DFT results

## 2-MnP₄ (space group P1̄)
DFT (r2SCAN) results
electron effective mass m* along a direction tilted 18° from the reciprocal axis a*: 0.67 m0
electron effective mass at 15° from the normal to the ac plane: 1.1 m0
electron effective mass at 16° from the c axis: 4.2 m0

## La₂MnScS₆ (space group P2₁/c)
DFT (r2SCAN) results
effective mass of electrons at an angle of 5° to the normal of the ab plane: 0.50 m0
conduction-band effective mass along b: 1.3 m0
electron mass 5° off the a-axis: 1.4 m0

## Na₃Tl₃CrO₈ (space group R3̄m)
DFT (r2SCAN) results
in-plane (ab) electron effective mass: 0.55 m0
electron effective mass me* along the c direction: 3.3 m0

## PdRuF6 (space group R-3)
DFT (r2SCAN) results
in-plane (ab) electron effective mass: 6.2 m0
electron effective mass me* along the c direction: 12 m0

## K₂S₂ (space group P6₃/mmc)
r2SCAN+rVV10 results
in-plane (ab) electron effective mass: 0.86 m0
electron effective mass me* along the c direction: 0.57 m0

## Ba₂WN₃ (space group P1̄)
DFT (r2SCAN) results
electron effective mass at 10° from [011]: 0.63 m0
electron effective mass m* along a direction tilted 28° from the reciprocal axis a*: 0.70 m0
electron effective mass at 16° from [11̄1]: 0.81 m0

## Fe₆O₇F₅ (space group P1)
r2SCAN+U results
electron effective mass at 18° from [11̄0]: 1.1 m0
effective mass of electrons at an angle of 10° to the normal of the ab plane: 1.6 m0
electron effective mass at 7° from [110]: 5.9 m0

## C₁₅H₁₂N₄O₄ (space group P1̄)
r2SCAN+rVV10 results
electron effective mass at 22° from [110]: 2.5 m0
electron effective mass at 8° from [101̄]: 7.3 m0

## Rb₄Mg₃Cl₁₀ (space group I4/mmm)
r2SCAN+rVV10 results
in-plane (ab) electron effective mass: 0.40 m0
electron effective mass me* along the c direction: 0.64 m0

## TlAg₂SnBr₈ (space group P1̄)
r2SCAN+rVV10 results
electron effective mass at 4° from the b axis: 1.3 m0
effective mass of electrons at an angle of 16° to the normal of the ab plane: 4.1 m0

## β-YbBO₃
DFT (r2SCAN) results
in-plane (ab) electron effective mass: 23 m0
electron effective mass me* along the c direction: 21 m0

## orthorhombic TmFeO₃
r2SCAN+U results
electron effective mass along the a axis: 2.2 m0
electron effective mass me* along the c direction: 5.2 m0
conduction-band effective mass along b: 7.1 m0

## CsMnMoCl₆ (space group P312)
r2SCAN+U+rVV10 results
in-plane (ab) electron effective mass: 10 m0
electron effective mass me* along the c direction: 7.6 m0

## KRhIO₆ (space group P312)
DFT (r2SCAN) results
in-plane (ab) electron effective mass: 4.3 m0

## Cs₄IO₅ (space group I4)
r2SCAN+rVV10 results
in-plane (ab) electron effective mass: 1.1 m0
electron effective mass me* along the c direction: 1.4 m0

## C₆H₁₅BrN₃NaO₃ (space group P31c)
r2SCAN+rVV10 results
in-plane (ab) electron effective mass: 0.53 m0
electron effective mass me* along the c direction: 0.73 m0

## ZnS (space group P3m1)
DFT (r2SCAN) results
in-plane (ab) electron effective mass: 0.21 m0
electron effective mass me* along the c direction: 0.20 m0
lab value: ZnS (wurtzite, P63mc): electron mass = 0.28 m_e (in the basal plane), electron mass = 0.28 m_e (along c)

## Ca₂MgMoN₄ (space group Pmn2₁)
DFT (r2SCAN) results
electron effective mass along the a axis: 1.3 m0
conduction-band effective mass along b: 3.1 m0
electron effective mass me* along the c direction: 3.9 m0

## RbOH·H₂O (space group P2₁/c)
DFT (r2SCAN) results
conduction-band effective mass along b: 0.44 m0
electron effective mass at 4° from the c axis: 0.46 m0
electron effective mass m* along a direction tilted 4° from the reciprocal axis a*: 0.47 m0

## MgMnFeO₄ (space group P4₁22)
r2SCAN+U results
in-plane (ab) electron effective mass: 0.83 m0
electron effective mass me* along the c direction: 1.4 m0

## C₄H₆EuN₃O₇ (space group P3₂21)
r2SCAN+rVV10 results
in-plane (ab) electron effective mass: 25 m0

## C₁₈H₄₆Cl₂N₂O₂Si₂ (space group P1̄)
r2SCAN+rVV10 results
electron effective mass m* along a direction tilted 9° from the reciprocal axis a*: 0.82 m0
electron effective mass at 9° from the b axis: 0.87 m0

## Hf₃Ni₄Bi₄ (space group I4̄2m)
DFT (r2SCAN) results
in-plane (ab) electron effective mass: 0.30 m0
electron effective mass me* along the c direction: 0.86 m0

## K₂CeBiS₄ (space group P2/m)
r2SCAN+rVV10 results
conduction-band effective mass along b: 0.23 m0
electron effective mass m* along a direction tilted 5° from the reciprocal axis a*: 0.81 m0
electron effective mass at 5° from the c axis: 2.9 m0